Computed values

r²SCAN predicts that Ag3Au2Zn4 (space group C2/m) has a states at Fermi level with spin-orbit coupling of 0.25 per eV per atom.
r2SCAN+rVV10 predicts that Rb3YSc2Se6 (space group C2/m) has an energy above hull of 6 meV/atom, a cohesive energy of 4.54 eV/atom and a density of 4.47 g/cm³.
r²SCAN predicts that CrAsSe (space group Pca21) has a volume of 19.1 Å³ per atom.
r2SCAN+rVV10 gives calcium tin sulfide (Ca3Sn2S7) (space group Ima2) a mean electron mass of 2.40 electron masses.